First-principles data

## GeVZn<sub>2</sub> (P4/mmm)
PBE results
calculated band gap: 0.0 eV